Crystal, Space group, Case, Functional, Remark, Net spin on the atom (in its Voronoi cell) [electrons]
cubic yttrium oxide, "Ia-3, No. 206", "Hf–O complex (Hf_Y–O_i), charge 0, spin 1/2, on the Y site with 6 O at a mean 2.28 Å, about C1 symmetry, nucleus: Y with 7 O at 2.24 to 2.49 Å, 2.29 Å from the atom with the most spin", r2SCAN on HSE06 geometries, this charge is never the stable one, -0.005